CaMn2Bi2 in P-3m1, neutral Mn-on-Bi antisite, 30-atom cell
functional: r²SCAN
remark: doubtful: the moment doesn't fit the electron count, so bands are partly filled on this k-mesh
total spin magnetic moment of the cell: 4.25 μ_B
largest on-site spin moment: 4.463 μ_B

MgCrO<sub>4</sub> in C2/m, #12, P atom occupying an O lattice site (site 3 of 5), 1 out of 32
functional: PBEsol
total spin magnetic moment of the cell: 3 μ_B
largest on-site spin moment: 0.744 μ_B

famatinite Cu3SbS4 in I-42m, Mn substituting for Cu (site 1 of 2), 1 in 12
functional: HISS
total spin magnetic moment of the cell: 4.175 μ_B
largest on-site spin moment: 4.424 μ_B

wurtzite GaP in P6<sub>3</sub>mc, #186, Se atom occupying a Ga lattice site, 1 out of 24
functional: mBEEF
total spin magnetic moment of the cell: 1 μ_B
largest on-site spin moment: 0.223 μ_B

rhombohedral LaGaO<sub>3</sub>, Nb atom occupying a La lattice site, 1 out of 6
functional: PBEsol
total spin magnetic moment of the cell: 1.938 μ_B
largest on-site spin moment: 0.976 μ_B

laitakarite (Bi4Se3) in R-3m, C substituting for Se (3-fold site), 1 in 12
functional: vdW-DF2
remark: doubtful
total spin magnetic moment of the cell: 0.445 μ_B
largest on-site spin moment: 0.173 μ_B

AgCuF<sub>6</sub> in R-3, #148, Au atom occupying a Cu lattice site, 1 out of 4
functional: M11
total spin magnetic moment of the cell: 2 μ_B
largest on-site spin moment: 1.353 μ_B

MgSiO<sub>3</sub> post-perovskite in Cmcm, #63, Sc atom occupying a Mg lattice site, 1 out of 6
functional: PBEsol
total spin magnetic moment of the cell: 0.958 μ_B
largest on-site spin moment: 0.504 μ_B

gahnite (ZnAl<sub>2</sub>O<sub>4</sub>), Nb atom occupying an Al lattice site, 1 out of 8
functional: r²SCAN
total spin magnetic moment of the cell: 2 μ_B
largest on-site spin moment: 1.472 μ_B

Ag<sub>2</sub>VAsO<sub>6</sub> in P-1, #2, Hf atom occupying a vanadium lattice site, 1 out of 4
functional: r2SCAN+D3(BJ)
total spin magnetic moment of the cell: 1 μ_B
largest on-site spin moment: 0.259 μ_B

Ga<sub>2</sub>AlBN<sub>4</sub> in P-42m, #111, neutral N interstitial, supercell size: 32 atoms
functional: r²SCAN
total spin magnetic moment of the cell: 1 μ_B
largest on-site spin moment: 0.423 μ_B

ScCu<sub>4</sub>In<sub>3</sub>O<sub>8</sub> in P2/m, #10, neutral In-site vacancy (site 2 of 3), supercell size: 32 atoms
functional: PBEsol
total spin magnetic moment of the cell: 3 μ_B
largest on-site spin moment: 0.233 μ_B